rMS-RPBEl run on Ti2Rh2ZnCu (space group C2/m, No. 12) (remark: doubtful: it includes the strain energy of another functional's geometry) finished: energy of mixing from TiRhZn and TiRhCu in the Cmcm structure = -6.420 meV/atom